First-principles data

Task: estimate the r²SCAN result for substitutional S on the Sb site (S_Sb) (next to 1 Al and 3 In) in AlIn2AsSb2 (P3m1, trigonal) (1 in 8).
Answer: N(E) within ~0.4 eV of EF 0.135 states/eV per atom

Q: What does optB88-vdW give for a neutral Zr-on-Hf antisite (Zr_Hf) in ZrHfSe2Te2 (P2/m, monoclinic) (24-atom cell)?
A: The N(E) within ~0.4 eV of EF is 0.235 states/eV per atom.

Q: What does r²SCAN give for substitutional Pt on the Ru site (Pt_Ru) in NiRuSi4 (P4/mmm, tetragonal) (1 in 4)?
A: The N(E) within ~0.4 eV of EF is 0.267 states/eV per atom.

Q: What does r²SCAN give for substitutional P on the Te site (P_Te) (next to 3 Ge and 3 Sb) in Ge2SbGaTe5 (P3m1, trigonal) (20% P)?
A: The N(E) within ~0.4 eV of EF is 0.346 states/eV per atom.

Task: estimate the r²SCAN result for a neutral N monovacancy (V_N) (site 2 of 2) in HfTi2CN2 (Imm2, orthorhombic) (30-atom cell).
Answer: N(E) within ~0.4 eV of EF 0.340 states/eV per atom

Q: What does SCAN give for Cr8CN3 (C222, orthorhombic) (remark: doubtful: the average over energy may be far from the value at the Fermi level itself, and can even change the other way)?
A: The N(E) within ~0.4 eV of EF is 0.845 states/eV per atom.

Q: What does PBE give for Co3Ti3Si2Ge (P-6, hexagonal)?
A: The N(E) within ~0.4 eV of EF is 0.770 states/eV per atom, the spin polarization ratio near the Fermi energy is 2.68 %, the largest single-site spin moment (m_max) is 0.139 μB and the mixing enthalpy with respect to P31m TiCoGe and P31m TiCoSi is -7.138 meV per atom.

Task: estimate the LDA result for rocksalt hafnium(III) nitride (Fm-3m, cubic).
Answer: N(E) within ~0.4 eV of EF 0.295 states/eV per atom